{"compound": "interface of Ga0.625Al0.375Sb with InAs (substrate: InAs(001))", "method": "HSE06 + spin-orbit coupling", "electron barrier from the first layer into the second [eV]": -1.22, "hole barrier from the first layer into the second [eV]": 0.459, "calculated first layer's gap [eV]": 1.06, "calculated second layer's gap [eV]": 0.300}
{"compound": "interface of BiInO3 with LaScO3 (substrate: Ba0.5Sr0.5Zr0.5Sn0.5O3(001))", "method": "a dielectric-dependent hybrid + spin-orbit coupling", "remark": "this method failed a lab check: barrier for electrons", "electron barrier from the first layer into the second [eV]": 1.81}
{"compound": "Fm-3m PbSe(100) on Fm-3m NaF(100), fit 2", "method": "r2SCAN+rVV10", "work of separation [J/m²]": 0.287, "shortest distance across [Å]": 3.02, "interface dipole [eV]": 0.585}
{"compound": "R-3m Bi(01-12) on P-3m1 Ba5Nb4O15(0001)", "method": "r2SCAN+rVV10", "remark": "this method failed a lab check: work of separation", "work of separation [J/m²]": 0.390}
{"compound": "Cmcm Gd3NbO7(010) on I-4 Cu2ZnSnS4(001)", "method": "r2SCAN+rVV10", "work of separation [J/m²]": 0.961, "shortest distance across [Å]": 1.67}
{"compound": "P63/mmc AuSn(10-10) on Pnma CaZrO3(010)", "method": "r2SCAN+rVV10", "remark": "this method failed a lab check: work of separation", "work of separation [J/m²]": 0.773}
{"compound": "Ti3B4(001) [Immm]/NaHF2(01-12) [R-3m] interface", "method": "r2SCAN+rVV10", "shortest distance across [Å]": 2.21, "interface dipole [eV]": 2.87}
{"compound": "Fd-3m Si(111) on P-6m2 InSe(0001)", "method": "r2SCAN+rVV10", "shortest distance across [Å]": 2.33}
{"compound": "Ni2Si(101) [Pnma]/MnTe(0001) [P6_3/mmc] interface", "method": "r2SCAN+rVV10", "shortest distance across [Å]": 2.47, "interface dipole [eV]": -0.398}
{"compound": "ML SnS in contact with Ru(10-10)", "method": "r2SCAN+rVV10 with HSE06 band edges", "remark": "the sheet didn't stay whole; this method failed a lab check: a barrier's change between two contacts, against spectra", "electron barrier [eV]": 0.377, "hole barrier [eV]": 1.76}
{"compound": "vertical MgBr2/In2Se3-down heterostructure of monolayers", "method": "r2SCAN+rVV10", "binding energy [meV/Å²]": 9.90, "spacing [Å]": 3.61, "interface dipole [eV]": -0.0435}
{"compound": "monolayer HfSe2 on Zn(10-10)", "method": "r2SCAN+rVV10 with HSE06 band edges", "remark": "this method failed a lab check: a barrier's change between two contacts, against spectra", "electron barrier [eV]": 0.244, "hole barrier [eV]": 0.892}
{"compound": "film of a-Al0.9In0.1O1.5 on GaN", "method": "r2SCAN with hybrid band edges", "remark": "a learned potential made the glass", "hole barrier [eV]": 1.54}
{"compound": "NdNbO4(110) [C2/c]/ZnO(10-10) [P6_3mc] interface", "method": "r2SCAN+rVV10", "work of separation [J/m²]": 1.40, "shortest distance across [Å]": 1.96, "interface dipole [eV]": -1.68}
{"compound": "interface of β-In0.5Al1.5O3 with β-Ga1.5Al0.5O3 (substrate: β-In0.5Al1.5O3(−201))", "method": "a dielectric-dependent hybrid + spin-orbit coupling", "electron barrier from the first layer into the second [eV]": -0.667, "calculated first layer's gap [eV]": 6.11, "calculated second layer's gap [eV]": 5.36}
{"compound": "interface of In0.8125Al0.1875As0.1875P0.8125 with In0.875Ga0.125As0.8125P0.1875 (substrate: InP(001))", "method": "HSE06 + spin-orbit coupling", "electron barrier from the first layer into the second [eV]": -0.532, "hole barrier from the first layer into the second [eV]": -0.436, "calculated first layer's gap [eV]": 1.52, "calculated second layer's gap [eV]": 0.551}
{"compound": "Cu on InP(110)", "method": "r2SCAN", "interface energy [J/m²]": 1.02}
{"compound": "Sm(0001) [P6_3/mmc]/Zr2Si(211) [I4/mcm] interface", "method": "r2SCAN+rVV10", "work of separation [J/m²]": 2.63, "shortest distance across [Å]": 2.82, "contact potential [eV]": -0.686}
{"compound": "MgZnS2", "space_group": "Pna21", "method": "HSE06", "calculated least direct gap [eV]": 4.03}
{"compound": "TeO3(0001) [R-3c]/BN(0001) [P6_3/mmc] interface", "method": "r2SCAN+rVV10", "work of separation [J/m²]": 0.370, "shortest distance across [Å]": 2.58, "interface dipole [eV]": 2.39}
{"compound": "Ni(100) [Fm-3m]/CaTiO3(010) [Pnma] interface", "method": "r2SCAN+rVV10", "shortest distance across [Å]": 1.90, "interface dipole [eV]": 0.822}
{"compound": "Ta2Ni(101) [I4/mcm]/ZrO2(110) [Fm-3m] interface", "method": "r2SCAN+rVV10", "remark": "this method failed a lab check: work of separation", "work of separation [J/m²]": 2.95}
{"compound": "MgNb2O6(100) [Pbcn]/MoSe2(0001) [P6_3/mmc] interface", "method": "r2SCAN+rVV10", "work of separation [J/m²]": 0.459, "shortest distance across [Å]": 2.69, "interface dipole [eV]": -0.102}
{"compound": "R-3m Ba3As2O8(0001) on P-4m2 AlInAs2(100) [zincblende (110)]", "method": "r2SCAN+rVV10 with HSE06 band edges", "valence offset (film less substrate) [eV]": -1.99, "conduction offset (film less substrate) [eV]": 2.88}